Q: What does r²SCAN give for Zn substituting for Au in RbKAuAs [Ama2] (1 in 8)?
A: The calculated largest eigenvalue gap in the neighborhood of the Fermi level is 1.120 eV and the calculated HOMO-LUMO energy gap ΔE$_{HL}$ is 0.000 eV.

Q: What does DSH give for Y$_3$ScO$_6$ [No. 148]?
A: The calculated largest eigenvalue gap in the neighborhood of the Fermi level is 7.588 eV and the calculated HOMO-LUMO energy gap ΔE$_{HL}$ is 7.588 eV.

Q: What does HSE give for Pb substituting for Au (Pb$_{Au}$) in AuCoS$_2$ [No. 13] (sublattice concentration 1/8)?
A: The calculated largest eigenvalue gap in the neighborhood of the Fermi level is 0.683 eV and the calculated HOMO-LUMO energy gap ΔE$_{HL}$ is 0.000 eV.

Q: What does LDA+U give for Lu substituting for Ba (Lu$_{Ba}$) in scheelite-type barium tungsten oxide [No. 88] (sublattice concentration 1/4)?
A: The calculated largest eigenvalue gap in the neighborhood of the Fermi level is 3.746 eV and the calculated HOMO-LUMO energy gap ΔE$_{HL}$ is 0.000 eV.

Task: estimate the HSE result for the neutral F interstitial (F$_{i}$) in K$_2$Li$_2$PbO$_4$ [No. 12] (27-atom supercell) (remark: doubtful).
Answer: calculated largest eigenvalue gap in the neighborhood of the Fermi level 2.659 eV

Q: What does DD-RSH-CAM give for Se substituting for S (Se$_{S}$) (next to 1 Cd and 3 Hg) in MgCdHg$_6$S$_8$ [No. 111] (sublattice concentration 1/16)?
A: The calculated largest eigenvalue gap in the neighborhood of the Fermi level is 1.186 eV and the calculated HOMO-LUMO energy gap ΔE$_{HL}$ is 1.186 eV.

Task: estimate the r2SCANh result for Bi substituting for Sr (Bi$_{Sr}$) in Sr$_2$AsI [No. 166] (sublattice concentration 1/14).
Answer: calculated largest eigenvalue gap in the neighborhood of the Fermi level 1.295 eV, calculated HOMO-LUMO energy gap ΔE$_{HL}$ 0.716 eV, total magnetization of the cell 1 μ_B and highest spin magnetic moment among all atomic sites 0.174 μ_B

Q: What does HISS give for a neutral S vacancy defect (Vac$_{S}$) (3-fold site) in Tl$_2$Cu$_2$ZrS$_4$ [No. 12] (27-atom supercell)?
A: The calculated largest eigenvalue gap in the neighborhood of the Fermi level is 1.012 eV and the calculated HOMO-LUMO energy gap ΔE$_{HL}$ is 1.012 eV.

Task: estimate the HSE result for a neutral Ga vacancy (site 2 of 5) in Ga7AlSb8 [Pmm2] (32-atom cell).
Answer: calculated largest eigenvalue gap in the neighborhood of the Fermi level 0.559 eV and calculated HOMO-LUMO energy gap ΔE$_{HL}$ 0.000 eV

Q: What does r²SCAN give for Ti substituting for Bi (Ti$_{Bi}$) in orthorhombic bismuth metasilicate [No. 36] (sublattice concentration 1/8) (remark: doubtful)?
A: The calculated largest eigenvalue gap in the neighborhood of the Fermi level is 2.661 eV.

Task: estimate the r2SCAN+D3(BJ) result for Sn substituting for W (Sn$_{W}$) (6-fold site) in alpha-La$_2$W$_2$O$_9$ (sublattice concentration 1/4) (remark: doubtful).
Answer: calculated largest eigenvalue gap in the neighborhood of the Fermi level 2.333 eV

Q: What does vdW-DF2 give for CuInGeO$_4$ [No. 9]?
A: The calculated largest eigenvalue gap in the neighborhood of the Fermi level is 0.234 eV and the calculated HOMO-LUMO energy gap ΔE$_{HL}$ is 0.234 eV.